Computed values

| crystal | symmetry | system | theory | remark | result |
|---|---|---|---|---|---|
| gaseous SiF3(dmae)⁺ | - | doublet, rearranged, cation of: (2-dimethylaminoethoxy)trifluorosilane | ωB97X-D3(BJ) | - | zero-point energy 4.213 eV |
| gaseous ReI3 | - | name: rhenium triiodide | ωB97M-V//ωB97X-D3(BJ) | not checked against measurements | vertical ionization energy 8.16 eV; adiabatic IE 7.84 eV; adiabatic electron affinity (EA_a) 3.05 eV |
| an extra Pb atom in fluorosilicate glass (SiOF) with 7% F | - | charge +2, Fermi level at mid-gap, mean over cells' lowest sites | DFT-r2SCAN | not checked against measurements; the glass is a bond-switching model | solution energy relative to bulk Pb 2.40 eV; dissolution energy with respect to a free Pb atom -0.42 eV |
| bare α-Al2O3(0001) | - | surface Al atom (bonded to 3 O, and to N of the adsorbate; 0.3 Å above the adsorbate-free surface's top heavy atom; one of 3 alike) beside intact adsorbed Zr(NEtMe)4, coverage 0.73 per nm² | r2SCAN+rVV10 | - | minimum bond distance r_min(Al–O) 1.71 Å; distance from Al to its farthest bonded O neighbor 1.78 Å; surface–adsorbate Al–N bond length 1.90 Å |
| vapor-phase SiF2 insertion into a bond of SiHCl3 producing SiHF2SiCl3 | - | - | transition-state theory with Eckart tunneling on ωB97M-V//ωB97X-D3(BJ) | this method missed its lab check on rates; may be far slower at low pressure | log10 of the reaction efficiency k/k_coll at 100 °C in the high-pressure limit -23.4; log10 of the reaction efficiency k/k_coll at 200 °C in the high-pressure limit -19.5; log10 of the reaction efficiency k/k_coll at 300 °C in the high-pressure limit -17.0; log10 of the reaction efficiency k/k_coll at 400 °C in the high-pressure limit -15.2 |
| gas-phase reaction Ru(allyl)2(cod) + H2 → Ru(allyl)H(cod) + propene | - | cod: 1,5-cyclooctadiene | transition-state theory on CCSD(T)//PBE0-D3(BJ) | not checked against measurements; oxidative addition wasn't searched | log10 of the reaction frequency per molecule (s⁻¹) in 100 Pa of co-reactant at 200 °C -8.2; log10 of the reaction frequency per molecule (s⁻¹) in 100 Pa of co-reactant at 300 °C -6.0; log10 of the reaction frequency per molecule (s⁻¹) in 100 Pa of co-reactant at 400 °C -4.4 |
| Si–N bond cleavage in Si(NHSiH3)(NH2)2-NHSiH3 (silicon nitride cluster model) via acid hydrolysis with aqueous H3O⁺ | - | 1 M etchant, 3 more waters treated explicitly, associative channel | PBE0-D3(BJ)/SMD//B3LYP-D4 | this method missed its lab check; the change with temperature is unreliable; probably overstates the barrier, as another protonated group would leave first; ωB97M-V's Si-N barriers are far below those from measured etch rates | log10 of the Eyring rate constant per bond (s⁻¹) at 80 °C and 1 M etchant 3.7; log10 of the Eyring rate constant per bond (s⁻¹) at 160 °C and 1 M etchant 5.1 |
| wurtzite ZnO | P63mc | As on O's site, charge +1, spin 1, about C1 symmetry, nucleus: O with 4 Zn at 1.94 to 2.00 Å, 3.2 Å from the atom with the most spin | r2SCAN on HSE06 geometries | in a test radical the isotropic part was over 25% off the all-electron value | isotropic part of the ¹⁷O hyperfine tensor -14.2 MHz; A_dip(¹⁷O) (A∥ = A_iso + 2A_dip) -6.36 MHz |
| clean tungsten (110) surface | - | ordered monolayer of the phosphonic acid C10H6F17O3P (R-PO(OH)2 → RPO3H* + ½ H2, R = 1H,1H,2H,2H-perfluorodecyl), 1-molecule cell, 2.36 molecules/nm² | rev-vdW-DF2 | this kind of calculation missed its lab check | monolayer thickness (top atom of the uncoated surface to top atom of the molecules, excluding H) 12.0 Å |
| SiFI2* -> SiI2* + F* on RhSi(011) with the MnP structure, Si-terminated, in the b < a < c setting | - | - | harmonic transition-state theory on r2SCAN+rVV10//rev-vdW-DF2 | the same calculation in rev-vdW-DF2 missed its lab check on barriers; a lower path, on which other bonds change too, may exist | log10 of the forward rate constant in s⁻¹ at 200 °C 6.2; log10 of the forward rate constant in s⁻¹ at 300 °C 7.3; log10 of the forward rate constant in s⁻¹ at 400 °C 8.1; common logarithm of the rate constant of the back reaction in s⁻¹ per site, at 300 °C and unit coverages 2.7 |
| gas-phase EI fragmentation pathway P(O)H + e⁻ → PO + H⁺ + 2e⁻ | - | - | B2GP-PLYP-D3(BJ)//ωB97X-D3(BJ) | not checked against measurements | thermodynamic threshold energy at 0 K 16.26 eV |
| gaseous MoOBr3⁻ | - | triplet, anion of: tribromooxomolybdenum | B2GP-PLYP-D3(BJ)//ωB97X-D3(BJ) | the singlet is spin-contaminated, so the true gap is probably about twice this | S–T gap E_singlet − E_triplet (without ZPVE) 0.28 eV |
| bare amorphous HfO2 | - | reaction HfCl4 → HfCl3* + Cl* (dissociative adsorption), 1.19 nm² cell | r2SCAN+rVV10 | not checked against measurements; includes a rearrangement of the surface; one patch of a glass that a learned potential made | ΔE_ads of the pre-reaction complex (negative when bound) -2.82 eV |
| gas-phase reaction Hf(NEt2)4 → Hf(NHEt)(NEt2)3 + C2H4 | - | - | transition-state theory on r2SCAN-D4//PBE0-D3(BJ) | not checked against measurements | log10 k_uni (s⁻¹) in the high-pressure limit at 200 °C -15.6; log10 k_uni (s⁻¹) in the high-pressure limit at 300 °C -10.6; log10 k_uni (s⁻¹) in the high-pressure limit at 400 °C -7.1 |
| a-InZnO (In:Zn = 1:1) | - | O atom (bonded to 3 In at 2.05 to 2.20 Å), pristine, quenched model 2 | LAK on r2SCAN geometries | such values missed their lab check; a learned potential made the glass | ¹⁷O quadrupole coupling C_Q (eQV_zz/h) 3.64 MHz |
| reaction Ru(Me-amd)2(CO)2(g) + 4 NH3(g) → Ru(s) + 8 HCN(g) + 2 CO(g) + 11 H2(g) | - | Me-amd: N,N'-dimethylacetamidinate | CCSD(T) with measured sublimation enthalpies | - | ΔrH(298 K) 13.21 eV |
| third transition state in the aqueous cleavage of the Si-N bond of Si(OPO(OH)2)(OH)2-NHSiH3 (a cluster model of nitride in phosphoric acid) by HF2⁻ | - | 3 further explicit waters, etchant at 1 mol/L, associative path; at this point: Si-N breaks | ωB97M-V/SMD//B3LYP-D4 | - | Wiberg bond order (WBO) of the silicon–nitrogen bond to the leaving group 0.16; IAO partial charge of the central Si 1.96 e; charge of the departing N atom in the intrinsic atomic orbital basis -1.00 e |
| gas-phase reaction [ZrH4]2 → 2 ZrH4 | - | - | r2SCAN-D4//PBE0-D3(BJ) | not checked against measurements | dissociation enthalpy ΔH at 298 K 188.7 kJ/mol |
| Ir(111), with a quarter layer of O in fcc hollows (2×2) | - | C atom (in C4O4W; bonded to O and W, and to Ir of the surface) of reacted W(CO)6 (split into C4O4W (on Ir and O) and 2 × CO (on Ir)), coverage 0.98 per nm² | r2SCAN ΔSCF on r2SCAN+rVV10 geometries | its lab check passed, but had no case like this; other products may be lower | C 1s XPS peak position on a Fermi-referenced binding-energy scale calibrated with one measured line 285.40 eV |
| amorphous InGaZnO4 of low density (4.75 g/cm³) | - | O atom (bonded to 1 In and 3 Zn; 3.09 Å from the defect) at an O vacancy (charge 0; the missing O was bonded to 1 Ga and 2 Zn; nearest metals Ga at 1.5 Å, Zn at 1.7 Å, Zn at 2.8 Å, In at 3.1 Å and Ga at 3.6 Å) | HSE06 on r2SCAN geometries | such values missed their lab check; a learned potential made the glass | ¹⁷O quadrupole coupling C_Q (eQV_zz/h) -2.30 MHz |
| reaction MoH2Cp2* → MoH2(Cp)* + (Cp)* on Mo(110) precovered with 4.6 H per nm² | - | periodic surface cell of 1.75 square nanometres | harmonic transition-state theory on r2SCAN+rVV10//rev-vdW-DF2 | the same calculation in rev-vdW-DF2 missed its lab check on clean surfaces' barriers; may be too fast, as any rise to the separated fragments isn't counted | log10 of the forward rate constant in s⁻¹ at 200 °C 9.4; log10 of the forward rate constant in s⁻¹ at 300 °C 10.1; log10 of the forward rate constant in s⁻¹ at 400 °C 10.5; common logarithm of the reaction probability per surface collision from the gas phase at 300 °C, layer blocking not included 0.0 |
| the reaction W(CH3NCH2)(N(CH3)2)* → W(N(CH3)2)* + CH3NCH2* on Si-terminated tetragonal WSi2(112) | - | - | rev-vdW-DF2 | this method puts whole depositions too far uphill; the surface itself rearranges | surface reaction energy ΔE, each adsorbate in its own cell 0.52 eV |
| β-silicon nitride | - | defect pair of substitutional C on the Si site and a N vacancy, charge -1, on the N site with 3 Si at 1.73 to 1.74 Å, atom: C with 3 N at 1.55 to 1.56 Å, part of the defect | PBEsol ΔSCF on r2SCAN geometries | such values missed their lab check | C 1s core-level binding energy shift relative to substitutional C on the Si site in charge state 0 -4.15 eV |
| a-InGaZnO (In:Ga:Zn = 2:3:1) | - | O atom (neighbours Ga at 1.93 Å (which has 4 O), In at 2.16 Å (6 O), In at 2.18 Å (5 O), In at 2.41 Å (6 O)), pristine, quenched model 2 | LAK ΔSCF on r2SCAN geometries | not checked against measurements; a learned potential made the glass | oxygen 1s core-level binding energy minus its mean value in the film without defects 0.08 eV |